DFT results

Crystal	Space group	System	Functional	Surface energy [J/m2]
TiFeNi14	P4/mmm	(001) surface	DFT (r2SCAN)	2.50
monoclinic LaBiO₄(010) slab	C2/c, monoclinic	-	DFT (r2SCAN)	0.83